First-principles data

A C atom (in C6H14NSi; bonded to 3 H and C; one of 4 alike) of reacted SiH3(NiPr2) (split into C6H14NSi (on Ir) and 3 × H (on Ir)) on uncovered (111) face of iridium (surface concentration Γ = 0.98 nm⁻²) was studied in PBEsol ΔSCF on r²SCAN+rVV10 geometries (remark: not checked against measurements; other products may be lower; the hole is probably overscreened in this small cell; a charge-transfer final state, so the main line may lie higher), where its vacuum-referenced C 1s binding-energy shift (work function of the adsorbate-free surface added) vs. gas-phase SiH₃(NiPr₂) (C bonded to 3 H and C) equals -0.02 eV.
A Si atom (in C4H13N2Si; bonded to H and 2 N, and to O of the surface) of the adsorbed product of the step O-H* + SiH(NMe2)3 → O-SiH(NMe2)2* + HNMe2 on hydroxyl-covered anatase TiO₂(001) with a terminal OH density of 4.7 × 10¹⁴ cm⁻² (surface concentration Γ = 0.78 nm⁻²) was studied in PBEsol ΔSCF on r²SCAN+rVV10 geometries (remark: not checked against measurements; the real surface's full reconstruction is left out; the product may have lower forms), where its ΔBE(Si 2p3/2) relative to Si bonded to H and 3 N in gas-phase SiH(NMe2)3 equals 0.63 eV.